With DFT (PBEsol), we obtain for Pt₂Pd₃Cu [P4/mmm, tetragonal] an elastic constant C33 of 261.1 GPa, an elastic constant C44 of 94.85 GPa, a Poisson's ratio (Hill average) of 0.363, a longitudinal speed of sound in a polycrystal of 4.571 km/s, a transverse speed of sound in a polycrystal of 2.120 km/s and an elastic Debye temperature of 293.8 K.
Calculations on Mg₂Pt₃Si [R3̄m, rhombohedral] with DFT (r2SCAN) yield an elastic constant C33 of 314.6 GPa, an elastic constant C44 of 47.60 GPa, a Poisson's ratio (Hill average) of 0.308, a longitudinal speed of sound in a polycrystal of 4.801 km/s, a transverse speed of sound in a polycrystal of 2.527 km/s and an elastic Debye temperature of 333.7 K.
Calculations on ZrCu₂Sn [P6₃/mmc, hexagonal] with DFT (PBEsol) yield an elastic constant C33 of 190.8 GPa, an elastic constant C44 of 66.59 GPa, a Poisson's ratio (Hill average) of 0.322, a longitudinal speed of sound in a polycrystal of 4.894 km/s, a transverse speed of sound in a polycrystal of 2.509 km/s and an elastic Debye temperature of 328.9 K.
With DFT (PBEsol), we obtain for Nb₅W₄ [I4/mmm, tetragonal] an elastic constant C33 of 388.9 GPa, an elastic constant C44 of 63.55 GPa, a Poisson's ratio (Hill average) of 0.352, a longitudinal speed of sound in a polycrystal of 5.050 km/s, a transverse speed of sound in a polycrystal of 2.414 km/s and an elastic Debye temperature of 316.9 K.
With DFT (PBEsol), we obtain for HfGeO₄ [I4₁/amd, tetragonal] an elastic constant C33 of 464.0 GPa, an elastic constant C44 of 92.22 GPa, a highest zone-centre vibration of the computed cell of 896.9 cm⁻¹, a Poisson's ratio (Hill average) of 0.315, a longitudinal speed of sound in a polycrystal of 6.686 km/s and a transverse speed of sound in a polycrystal of 3.475 km/s.
Calculations on Mg₃RuPd₂In₃ [P6̄2m, hexagonal] with DFT (PBEsol) yield an elastic constant C33 of 100.8 GPa, an elastic constant C44 of 40.84 GPa, a highest zone-centre vibration of the computed cell of 246.4 cm⁻¹, a Poisson's ratio (Hill average) of 0.333, a longitudinal speed of sound in a polycrystal of 4.354 km/s and a transverse speed of sound in a polycrystal of 2.179 km/s.
Calculations on Ru₆RhAl₇ [P4/mmm, tetragonal] with DFT (r2SCAN) yield an elastic constant C33 of 355.7 GPa, an elastic constant C44 of 130.0 GPa and a Poisson's ratio (Hill average) of 0.273.
Calculations on BaMgAg [P4/nmm] with DFT (PBEsol) yield an elastic constant C33 of 28.34 GPa, an elastic constant C44 of 11.51 GPa, a Poisson's ratio (Hill average) of 0.330, a longitudinal speed of sound in a polycrystal of 2.784 km/s, a transverse speed of sound in a polycrystal of 1.403 km/s and an elastic Debye temperature of 150.3 K.
Calculations on Ti2CrIr [P4/mmm] with DFT (PBEsol) yield an elastic constant C33 of 386.4 GPa, an elastic constant C44 of 93.18 GPa and a Poisson's ratio (Hill average) of 0.299.
Calculations on AgAl₅Se₈ [P4̄2m, tetragonal] with DFT (r2SCAN) yield an elastic constant C33 of 47.63 GPa, an elastic constant C44 of 17.93 GPa, a Poisson's ratio (Hill average) of 0.285, a longitudinal speed of sound in a polycrystal of 3.954 km/s, a transverse speed of sound in a polycrystal of 2.169 km/s and an elastic Debye temperature of 246.3 K.
With DFT (PBEsol), we obtain for Ta₄AuC₃ [P6₃/mmc, hexagonal] an elastic constant C33 of 437.3 GPa, an elastic constant C44 of 106.9 GPa and a Poisson's ratio (Hill average) of 0.303.
Calculations on Au₂AgAl [P4/mmm, tetragonal] with DFT (PBEsol) yield an elastic constant C33 of 151.8 GPa, an elastic constant C44 of 59.81 GPa and a Poisson's ratio (Hill average) of 0.402.
Calculations on Ta₅CN₄ [P6̄m2, hexagonal] with hybrid DFT (HSE06) yield an elastic constant C33 of 902.0 GPa, an elastic constant C44 of 230.6 GPa and a Poisson's ratio (Hill average) of 0.207.
Calculations on ordered Hg₀.₄Zn₀.₆Te [I4̄m2, tetragonal] with DFT (PBEsol) yield an elastic constant C33 of 62.96 GPa, an elastic constant C44 of 25.68 GPa, a Poisson's ratio (Hill average) of 0.321, a longitudinal speed of sound in a polycrystal of 3.271 km/s, a transverse speed of sound in a polycrystal of 1.681 km/s and an elastic Debye temperature of 179.4 K.
Calculations on Ti₄GeC₂Bi [P6̄m2, hexagonal] with DFT (PBEsol) yield an elastic constant C33 of 229.0 GPa, an elastic constant C44 of 81.66 GPa, a Poisson's ratio (Hill average) of 0.256, a longitudinal speed of sound in a polycrystal of 5.861 km/s, a transverse speed of sound in a polycrystal of 3.354 km/s and an elastic Debye temperature of 457.3 K.
With DFT (PBEsol), we obtain for Ru₂CoCuAl₂ [P4/mmm, tetragonal] an elastic constant C33 of 297.1 GPa, an elastic constant C44 of 154.9 GPa, a Poisson's ratio (Hill average) of 0.293, a longitudinal speed of sound in a polycrystal of 6.475 km/s, a transverse speed of sound in a polycrystal of 3.504 km/s and an elastic Debye temperature of 503.6 K.